DFT results

1. NbHf2O6 (P-3m1), under biaxial strain of -3% in the (0001) plane: MACE-MPA-0 (machine-learned potential) energy relative to the unstrained cell 15.86 meV/atom, mean in-plane stress, positive in tension -7.721 GPa
2. MoWO6 (Cmm2), +1.5% [001] uniaxial strain: PET-OMAD-S (machine-learned potential) energy relative to the unstrained cell 0.882 meV/atom, uniaxial stress, positive in tension 1.373 GPa
3. Si3Ge3N8 (R3), +4.5% uniaxial strain along [0001], other dimensions held: MACE-MPA-0 (machine-learned potential) energy relative to the unstrained cell 26.15 meV/atom, uniaxial stress, positive in tension 16.47 GPa
4. Zr2GeSiO8 (I-4), ε_biax = +3% in the (110) plane, all other strains zero: PET-OMat-S (machine-learned potential) energy relative to the unstrained cell 25.13 meV/atom, mean in-plane stress, positive in tension 11.83 GPa
5. CuO (P4_2/mmc), ε_biax = +1.6% in the (001) plane, all other strains zero: r2SCAN (remark: doubtful) energy relative to the unstrained cell 4.606 meV/atom
6. rutile SnO2, +3% [001] uniaxial strain: MACE-MPA-0 (machine-learned potential) energy relative to the unstrained cell 8.651 meV/atom, uniaxial stress, positive in tension 7.336 GPa
7. RuTiBa2O6 (P4/mmm), under biaxial strain of -0.5% in the (001) plane: PET-OMat-S (machine-learned potential) energy relative to the unstrained cell 0.610 meV/atom, mean in-plane stress, positive in tension -1.512 GPa
8. AlGa2Sb3 (P3m1), under biaxial strain of +0.8% in the (0001) plane: PBE energy relative to the unstrained cell 1.167 meV/atom, mean in-plane stress, positive in tension 0.816 GPa
9. HfSn3O8 (Pmmm), +4.5% biaxial strain in the (010) plane, other dimensions held: PET-OMat-S (machine-learned potential) energy relative to the unstrained cell 70.18 meV/atom, mean in-plane stress, positive in tension 17.57 GPa
10. rutile TiO2 (P42/mnm), -1.5% uniaxial strain along [001]: GFN1-xTB (tight binding) energy relative to the unstrained cell 1.734 meV/atom, uniaxial stress, positive in tension -4.072 GPa
11. MgZnSe2 (P3m1), +2.4% biaxial strain in the (0001) plane, other dimensions held: PET-OMAD-S (machine-learned potential) energy relative to the unstrained cell 9.958 meV/atom, mean in-plane stress, positive in tension 2.586 GPa
12. Nb3ZrC4 (R-3m), under biaxial strain of +2% in the (0001) plane: CHGNet 0.3.0 (machine-learned potential) energy relative to the unstrained cell 10.96 meV/atom, mean in-plane stress, positive in tension 7.400 GPa
13. α-BiB3O6 (C2), under biaxial strain of +2.25% in the (100) plane: PBE energy relative to the unstrained cell 2.129 meV/atom, mean in-plane stress, positive in tension 1.204 GPa
14. W4Ti3 (Fmmm), -0.8% [001] uniaxial strain: PET-MAD-S 1.6 (machine-learned potential) energy relative to the unstrained cell 0.646 meV/atom, uniaxial stress, positive in tension -1.603 GPa
15. Mo3WS8 (Cm), +2% [010] uniaxial strain: vdW-DF-cx energy relative to the unstrained cell 4.519 meV/atom, uniaxial stress, positive in tension 4.068 GPa
16. SnGa (Imm2), under biaxial strain of -1% in the (001) plane: SevenNet-l3i5 (machine-learned potential) (remark: doubtful: it relaxed to a cell whose proportions differ from the given one's by over 8%) energy relative to the unstrained cell 0.795 meV/atom, mean in-plane stress, positive in tension -0.518 GPa